{"formula": "Ti2AuZn6", "sg": "Cmmm", "xc": "r2SCAN", "average Bader volume of Ti [Å3]": 12.1, "average Bader volume of Au [Å3]": 22.1, "average Bader volume of Zn [Å3]": 15.3}
{"formula": "HfTiPd2Sn2", "sg": "Pm", "xc": "r2SCAN", "density of states effective mass for electrons [m_e]": 1.7, "electron effective density of states (Nc) at 300 K [cm^-3]": 5.6e+19, "energy difference between the first and second conduction bands [eV]": 0.00, "valence-band hole effective mass [m_e]": 0.95, "hole DOS effective mass [m_e]": 3.1, "effective density of states for holes at T = 300 K [cm^-3]": 1.4e+20}